Computed values

Cu self-diffusion along the Σ7 (321)[-111] symmetric tilt grain boundary in fcc Cu was studied in RPBE (remark: the same calculation in r2SCAN missed its lab check), where its migration barrier of the Cu vacancy (along [-111]) equals 0.48 eV, its migration barrier of the Cu vacancy (along [1-45]) equals 0.48 eV, its migration barrier of the Cu self-interstitial (along [-111]) equals 0.66 eV and its migration barrier of the Cu self-interstitial (along [1-45]) equals 0.74 eV.